Simulation summary

When Y on Hf's site in a stack of amorphous HfO2 between TiN(001) electrodes with 5.2 more O per nm² (interface #1, 2.8 Å from the electrode's outermost atomic layer, first shell of 1 N and 7 O, 8.6×10¹³/cm²) is calculated with DFT-HSE06 (remark: one site in one model; only its sign was checked against measurements), the ΔΦ_e, positive for increasing effective work function is 0.13 eV.